Computed values

Within r2SCAN+rVV10, zinc blende AlN with Ga on 16.7% of the cation sites and Gd on 16.7% of the cation sites (stress-free, one quasi-random Al32Ga8Gd8N48 cell) is found to have a mean Bader charge of Al of 2.48 e, a mean Bader charge of Gd of 1.85 e, a mean Bader charge of Ga of 1.59 e and a mean Bader charge of N of -2.23 e.

Within r2SCAN+rVV10, zinc blende Al0.67Sc0.33N with Ti on 8.33% of the cation sites and C on 8.33% of the anion sites (stress-free, one quasi-random Al28Sc16Ti4C4N44 cell) is found to have a mean Bader charge of Al of 2.47 e, a mean Bader charge of Sc of 1.86 e, a mean Bader charge of Ti of 1.89 e, a mean Bader charge of N of -2.21 e and a mean Bader charge of C of -2.33 e.

rock-salt AlN co-doped with 16.7 at.% Zn and 16.7 at.% Ge (cation basis) (σ = 0, single SQS configuration, Al₃₂Zn₈Ge₈N₄₈) was studied in r2SCAN+rVV10, where its mean Bader charge of Al equals 2.54 e, its mean Bader charge of Ge equals 2.17 e, its mean Bader charge of Zn equals 1.22 e and its mean Bader charge of N equals -2.25 e.

Within r2SCAN+rVV10, rock salt AlN with Ga on 8.33% of the cation sites and Y on 8.33% of the cation sites (stress-free, one quasi-random Al40Ga4Y4N48 cell) is found to have a mean Bader charge of Al of 2.53 e, a mean Bader charge of Y of 1.98 e, a mean Bader charge of Ga of 1.74 e and a mean Bader charge of N of -2.42 e.

AlN in the flat-layer P6_3/mmc-type hexagonal structure (planarity imposed), with In on 16.7% and Gd on 16.7% of cation sites (σ = 0, single SQS configuration, Al₃₂In₈Gd₈N₄₈) was studied in r2SCAN+rVV10, where its mean Bader charge of Al equals 2.50 e, its mean Bader charge of In equals 1.57 e, its mean Bader charge of Gd equals 1.87 e and its mean Bader charge of N equals -2.24 e.